DFT results

According to harmonic transition-state theory on r²SCAN+rVV10//rev-vdW-DF2, the reaction CH2NH* → CH2* + NH* on Si-terminated tetragonal WSi2(112) (remark: the same calculation in rev-vdW-DF2 missed its lab check on barriers) has a log10 of the forward rate constant in s⁻¹ (200 °C) of -1.5, a log10 of the forward rate constant in s⁻¹ (300 °C) of 1.1, a log10 of the forward rate constant in s⁻¹ (400 °C) of 3.0 and a log10 of the reaction probability per collision from the gas (300 °C) of 0.0.

At the r²SCAN on r²SCAN+rVV10 geometries level, a slab model of the monoclinic ZrO2 (-111) surface (P21/c, free-standing, 6 cation layers) (Zr-site Gd doping in the second metal layer, 2 Gd and 1 vacant O site per 44 Å² of film, uncapped) (remark: the same calculation in r2SCAN+rVV10 missed its lab check) shows a segregation energy from the film's middle (negative if favorable) of -0.311 eV per Gd.

According to harmonic transition-state theory on optB88-vdW//rev-vdW-DF2, the dissociation of adsorbed CHCHCO into adsorbed CCHCO and H on Ni(111) (remark: the same calculation in rev-vdW-DF2 missed its lab check on barriers) has a log10 of the forward rate constant in s⁻¹ (200 °C) of 6.4, a log10 of the forward rate constant in s⁻¹ (300 °C) of 7.6, a log10 of the forward rate constant in s⁻¹ (400 °C) of 8.5 and a log10 of the backward rate constant in s⁻¹ (300 °C, per site at unit coverages) of 8.0.

According to r²SCAN, an In atom (bonded to 6 O; to 5 O without the defect; 2.85 Å from the defect) at interstitial H (charge +1; as a hydroxyl; nearest metals Zn at 2.3 Å, In at 2.7 Å, In at 2.7 Å, In at 2.8 Å and Zn at 3.0 Å) in a-InGaZnO4 (cooling rate 3 K/ps) (remark: not checked against measurements; a learned potential made the glass; without the cell's charged background, about 0.2 eV higher per unit of positive charge; with the core hole its sign may differ) has an initial-state In 1s binding-energy shift (relative to its element's mean in the defect-free film) of 0.63 eV and an initial-state In 1s binding-energy shift (relative to the same atom without the defect) of 0.08 eV.

According to B2GP-PLYP-D3(BJ)//ωB97X-D3(BJ), the gas-phase dissociative electron attachment e⁻ + Si(O)H(OH) → SiO(OH) + H⁻ (remark: not checked against measurements) has a thermochemical threshold energy at 0 K of 3.16 eV.

At the ωB97M-V without VV10//ωB97X-D3(BJ) level, gaseous SnF2(NH2) (name: amidodifluorotin) shows a dipole moment of 4.60 D.

At the ωB97M-V//r²SCAN+rVV10 level, SiH2(NHtBu)2 adsorbed on α-cristobalite SiO2(101) with 2.4 OSiMe3 and 2.4 OH per nm² (undissociated, 0.61 molecules/nm²) (remark: not checked against measurements; distant slab atoms move, so it may depend on the cell's size; one of several forms of this termination) shows an adsorption energy (negative if bound) of -0.65 eV.

According to r²SCAN+rVV10//rev-vdW-DF2, the reaction CH3NCCH* → CH3N* + CHC* on Al-terminated RuAl(100) (remark: the same calculation in rev-vdW-DF2 missed its lab check) has an activation barrier from the adsorbed reactant of 1.24 eV.

At the optB86b-vdW on r²SCAN geometries level, the Si interstitial (Si_i) in N5Ta4 (space group I4/m) (remark: not checked against measurements) shows a solution energy (against bulk Si) of 2.37 eV.

At the one-shot HSE06 on r²SCAN+rVV10 orbitals and geometries level, a free-standing (101) film of 6 cation layers cut from tetragonal (P42/nmc) Hf0.5Zr0.5O2 (indexed on a 3.6 × 3.6 × 5.2 Å cell, Hf and Zr in alternate planes, bare, doped with 1 Ge for Hf per 45 Å² cell, dopants in the middle layers) (remark: not checked against measurements) shows a solution energy (taking up rutile GeO2 and giving off monoclinic HfO2) of 0.104 eV per Ge.

According to optB88-vdW//rev-vdW-DF2, CH3CHC adsorbed on the Al/Co-terminated CoAl(110) surface (remark: the same calculation in rev-vdW-DF2 missed its lab check) has a formation energy (against CH4(g) and H2(g)) of 2.26 eV.

At the r²SCAN-D4//ωB97X-D3(BJ) level, the gas-phase ion-pair formation e⁻ + Hf(OMe)3 → Hf(OMe)2⁺ + OCH3⁻ + e⁻ (remark: not checked against measurements) shows a thermochemical threshold energy at 0 K of 9.53 eV.

At the HISS + transition-state theory with a kT/h prefactor level, a near-interface C dangling bond with three Si neighbours in SiO2 on the polar 4H-SiC surfaces (0.8 Å into the 4H-SiC from interface 2, the C face, (000-1), of 4H-SiC against SiO2, total charge 0, reaction: C• + H2 → C-H + H) (remark: one path at one site in one model; the products have a lower arrangement; the same calculation in HSE06 missed its lab check) shows a log10 of the zero-point-corrected reverse rate per second (at 125 °C) of 10.5 and a log10 of the zero-point-corrected reverse rate per second (at 400 °C) of 11.7.

According to r²SCAN, an O atom (neighbours Ga at 1.81 Å (which has 4 O), Ga at 1.81 Å (3 O), Zn at 1.97 Å (4 O); 3.06 Å from the defect) at an O vacancy holding one H (charge 0; as H on metal; the missing O was bonded to 2 Ga and 1 Zn; nearest metals Ga at 1.8 Å, Ga at 1.9 Å, Zn at 2.6 Å, Ga at 3.5 Å and Zn at 3.6 Å) in In-Ga-Zn oxide (amorphous, 1:3:2 metal atomic ratio) (remark: a learned potential made the glass; this form is never the stable one in HSE06) has a net s spin on the atom (in its PAW sphere) of 0.008 electrons and a net p spin on the atom (in its PAW sphere) of 0.062 electrons.

According to rev-vdW-DF2, the surface reaction SiH2I2* → SiH2I* + I* on the Si-terminated MnP-type RhSi(011) surface (axes b < a < c) (remark: not checked against measurements) has a reaction energy (each species adsorbed separately) of -1.65 eV.

According to r²SCAN+rVV10, a N adatom on Al(111) (remark: not checked against measurements) has an adsorption energy from the free atom (negative if bound) of -6.308 eV.

At the r²SCAN+rVV10//rev-vdW-DF2 level, the reaction AlBrI3* → AlI3* + Br* on Al/Sc-terminated Al3Sc(111) (remark: this method puts whole depositions too far uphill) shows a reaction energy (each species adsorbed separately) of -0.88 eV.

According to ωB97M-V//ωB97X-D3(BJ), gaseous CuCp(PF3) (name: (cyclopentadienyl)(trifluorophosphine)copper) has a change in the cation's energy on relaxing from the neutral's geometry of -0.25 eV.

At the rev-vdW-DF2 level, adsorbed CHCHCCH on the Mo–Si-terminated t-MoSi2(110) surface (t = tetragonal) (remark: this method missed its lab check) shows a formation energy (against CH4(g) and H2(g)) of 3.87 eV.

At the ωB97M-V/SMD//B3LYP-D4 level, the first intermediate in the aqueous cleavage of the Si-N bond of Si(NH2)2F-NHSiH3 (a cluster model of silicon nitride) by water (helped by ethylenediamine) (3 further explicit waters, etchant at 1 mol/L, associative path; at this point: adduct) shows a Si-N Wiberg bond order (bond to the leaving group) of 0.72, an intrinsic atomic orbital charge on the central Si of 1.78 e, an intrinsic atomic orbital charge on the leaving N of -1.18 e and a Si-O Wiberg bond order (new bond) of 0.40.

According to CCSD(T)//ωB97X-D3(BJ), gaseous COCl2 (name: carbonyl chloride) (remark: not checked against measurements) has an adiabatic electron affinity of 1.17 eV and an anion vertical detachment energy of 3.32 eV.

At the r²SCAN+rVV10//rev-vdW-DF2 level, SiH3I* → SiH3* + I* on Si-terminated TiSi(210) (b < c < a) (remark: not checked against measurements) shows a reaction energy (each species adsorbed separately) of -0.10 eV.

According to a mean-field microkinetic model on rev-vdW-DF2 (worse than guessing on published processes), thermal ALD of Mo on Mo(110) from Mo(PhEt)2, then O2, then CH3OH (doses: 10 Pa for 2 s then 100 Pa for 10 s then 100 Pa for 10 s, with 5 s purges, PhEt: ethylbenzene) (remark: this model missed its lab check; the model has no sink for the precursor's carbon, so any that stays limits growth; saturation is unsure, as dense layers rebuild the surface; no growth of Mo; that may be false, as this functional puts deposition too far uphill) has a net Mo growth per cycle (400 °C) of 0.088 atoms/nm².

At the LDA level, Mg/Hf co-substituted wurtzite Al0.75Sc0.25N with cation-site fractions of 4.17% Mg and 4.17% Hf (fully relaxed, single Al32Sc12Hf2Mg2N48 SQS, single domain) (remark: the same calculation in r2SCAN+rVV10 missed its lab check) shows a piezoelectric constant d33 of 26.0 pm/V, a piezoelectric constant d31 of -9.5 pm/V, a piezoelectric constant d15 of -3.0 pm/V and a piezoelectric constant d33,f of a clamped film (along c) of 13.18 pm/V.

According to scalar-relativistic Hartree-Fock, the Cl–Ca pair (neutral atoms, isolated) (zero of energy at infinitely separated atoms, lowest electronic state obtained) (remark: not checked against measurements) has an interaction energy (1.6 Å apart) of 8.923 eV, an interaction energy (1.8 Å apart) of 1.953 eV and an interaction energy (2 Å apart) of -1.551 eV.

At the B2GP-PLYP-D3(BJ)//ωB97X-D3(BJ) level, the gas-phase dissociation PH2(NCO) → PH2 + NCO (remark: not checked against measurements) shows a bond dissociation energy at 0 K of 3.63 eV.

According to HSE06, C on N's site next to interstitial O in beta-Si3N4 (space group P63/m) (charge 0, spin 1/2, on the N site with 3 Si at a mean 1.74 Å, about Cs symmetry, nucleus: N with 3 Si at 1.72 to 1.74 Å, 4.01 Å from the atom with the most spin, mean of 2 alike) has an isotropic ¹⁴N hyperfine coupling a of 1.11 MHz, an axial ¹⁴N hyperfine coupling b (A∥ = a + 2b) of 0.84 MHz, a quadrupole coupling eQVzz/h of ¹⁴N of -2.26 MHz, a field-gradient asymmetry η of 0.06, a net spin on the atom (in its Voronoi cell) of 0.013 electrons and a net s spin on the atom (in its PAW sphere) of 0.001 electrons.

At the rev-vdW-DF2 level, CH3C(CH)CH2 adsorbed on N-terminated ε-TaN(10-11) (remark: this method missed its lab check) shows a formation energy (against CH4(g) and H2(g)) of 1.97 eV.

According to r²SCAN with semicore states, an In atom (bonded to 7 O at 2.06 to 2.44 Å) in amorphous In-Ga-O with In:Ga = 2:1 (defect-free quenched configuration #2) (remark: such values missed their lab check, which had only other elements; a learned potential made the glass) has a quadrupole coupling C_Q of ¹¹⁵In of -287 MHz.

At the HSE06-D3(BJ)//r²SCAN+rVV10 level, the reaction GeCl2(g) → GeCl2* (addition to dangling bonds; the Ge atom bridges the two sites) at neighbouring atoms of two dimers in one row (bare Ge and bare Ge) on 2×1-reconstructed clean Si(001) (2.36 nm² supercell) (remark: not checked against measurements; a state with two lone dangling bonds may have a lower, spin-polarized form) shows a reaction energy (from the separated reactants to the product) of -1.71 eV.

According to PBEsol on HSE06 geometries, the Ga–Sn complex (Ga_Si–Sn_Si) in c-silicon (charge 0, spin 1/2, about C3v symmetry, nucleus: Sn with 3 Si at 2.53 Å and 1 Ga at 2.66 Å, part of the defect and with the most spin) (remark: probably depends on the cell's size) has a net spin on the atom (in its Voronoi cell) of 0.111 electrons.

At the r²SCAN+rVV10 level, the reaction Hf(MeCp)2Me(OMe) → C14H19HfO* + H* (by C-H scission; Hf(MeCp)2Me(OMe) = methoxo(methyl)bis(methylcyclopentadienyl)hafnium) at a full inhibitor layer of ethanol (bound by EtOH → C2H5O* + ½ H2; 5.7 per nm²), less one molecule per cell, on bare (0001) face of ruthenium (surface cell area 1.57 nm²) (remark: not checked against measurements; the inhibitors move aside, over an unknown barrier) shows a reaction energy (from the separated reactants to the adsorbed products) of -0.38 eV.